Calculated properties

Crystal; Symmetry; Theory; Enthalpy of formation [eV per atom]
Pt2Ni3Ge4; P3m1; MACE-MPA-0 (machine-learned potential); -0.3